Simulation summary

Task: estimate the r2SCAN ΔSCF on r2SCAN+rVV10 geometries result for a surface Ta atom (bonded to 3 N, and to O of the adsorbate; level with the adsorbate-free surface's top heavy atom; one of 3 alike) beside reacted iPrOH (split into C3H7O (on Ta) and H (on Ta)) on bare θ-TaN(0001), ending in Ta (coverage 1.12 per nm²) (remark: its lab check passed, but had no case like this; the surface is metastable, as it has a lower form; its calibration, in a metal, may not carry over; other products may be lower).
Answer: Ta 4f7/2 binding energy (referenced to the Fermi level, calibrated to one measured line) 22.89 eV